At the r2SCAN ΔSCF on HSE06 geometries level, a Si atom (bonded to 1 O at 1.61 Å, 2 N at 1.72 to 1.87 Å and 1 C at 1.86 Å; 2.0 Å from the defect's centre; 0.7 Å into the 4H-SiC from the interface) at interstitial H (charge +1; 1.9 Å into the 4H-SiC from the interface) in a stack of nitrided 4H-SiC(11-20)/SiO2 stack (remark: atoms' shifts narrowly missed their lab check; one small model of the interface; the frozen core made Si's shifts 12% too large in test molecules) shows a core-level Si 2p binding-energy shift (relative to the mean line inside the 4H-SiC without the defect) of 2.38 eV.